First-principles data

zincblende indium arsenide (space group F-43m, #216), point defect Sb_As, neutral charge state
functional: HSE06 hybrid DFT
radial distance R of the 4 nearest In atoms from Sb: 2.77 angstrom
stretching force constant between antimony and each of its 4 nearest indium atoms: 5.7 eV/Å²